crystal & system & functional & length of the reacting C–H bond in the transition-state structure [Å] & length of the reacting H–Ru bond in the transition-state structure [Å] & length of the reacting C–Ru bond in the transition-state structure [Å] \\
\hline
clean Ru(0001) & reaction Ru(EtCp)2 → C14H17Ru* + H* (by C-H scission; Ru(EtCp)2 = bis(ethylcyclopentadienyl)ruthenium) at a full inhibitor layer of FC6H4NH2 (bound by FC6H4NH2 → C6H5NF* + ½ H2; 2.5 per nm²), in-plane cell area 1.57 nm² & r²SCAN+rVV10 & 1.61 & 2.46 & 2.27 \\